[HISS] zincblende InP, substitutional gallium impurity at the phosphorus site, net spin 1 μB at charge -1 and 0 μB at charge -2 (remark: such values missed their lab check): vertical PL energy, conduction band electron captured by the defect at q = -1 = 0.14 eV, E_abs for electron photoemission to the conduction band from q = -2 (vertical) = 0.74 eV, E_em^vert (h⁺ capture, initial q = -2) = 0.99 eV, E_abs for hole photoemission to the valence band from q = -1 (vertical) = 1.59 eV